DFT results

When rutile NbO2 in P42/mnm is calculated with TM, the average DOS within approximately ±0.2 eV of the Fermi level is 0.479 states/eV per atom.

When zirconium titanium carbide (ZrTi₃C₄) in Cmmm, No. 65 is calculated with LDA, the average DOS within approximately ±0.2 eV of the Fermi level is 0.158 states/eV per atom.

When C1 Si1 V2 in Pmn2₁, No. 31 is calculated with optB88-vdW, the average DOS within approximately ±0.2 eV of the Fermi level is 0.527 states/eV per atom.

When TaSi2C3 in P3m1 (+1% uniaxial strain along [0001]) is calculated with PBEsol, the average DOS within approximately ±0.2 eV of the Fermi level is 0.418 states/eV per atom, the elastic strain energy is 1.468 meV atom⁻¹ and the tension-positive uniaxial stress is 3.936 GPa.

When RuSn2 in I4/mcm (-0.8% biaxial strain in the (100) plane) is calculated with PBEsol, the average DOS within approximately ±0.2 eV of the Fermi level is 0.665 states/eV per atom, the elastic strain energy is 1.974 meV atom⁻¹ and the avg. in-plane stress (+ = tension) is -2.075 GPa.

When Mg₆Ir₂Au intermetallic in P-3m1, No. 164 is calculated with LDA (VWN), the average DOS within approximately ±0.2 eV of the Fermi level is 0.412 states/eV per atom.

We ran r²SCAN on TiNbNi in Fmmm and found that its average DOS within approximately ±0.2 eV of the Fermi level is 0.928 states/eV per atom, its direction-averaged Drude plasma frequency is 3.130 eV and its product of resistivity and electron mean free path, averaged over directions is 13.73 10⁻¹⁶ Ω m².

We ran HSEsol on Ti2MoSi2 in C2/m and found that its average DOS within approximately ±0.2 eV of the Fermi level is 0.496 states/eV per atom.

We ran PBEsol+SOC on Au₂MgZn intermetallic in P4/mmm, No. 123 and found that its average DOS within approximately ±0.2 eV of the Fermi level is 0.248 states/eV per atom.

We ran OFR2 on palladium indium germanide (Pd₃In₂Ge) in P6/mmm, No. 191 and found that its average DOS within approximately ±0.2 eV of the Fermi level is 0.535 states/eV per atom.

We ran r2SCAN+SOC on Ni₂Au intermetallic in I4/mmm, No. 139 and found that its average DOS within approximately ±0.2 eV of the Fermi level is 0.905 states/eV per atom, its highest spin magnetic moment among all atomic sites is 0.702 μ_B and its largest orbital moment magnitude on any atom is 0.053 μ_B.

When Hf₅Pt₃ intermetallic in P-4m2, No. 115 (using the Ti₅Pt₃ cell parameters) is calculated with HSE06 (remark: doubtful), the average DOS within approximately ±0.2 eV of the Fermi level is 0.376 states/eV per atom.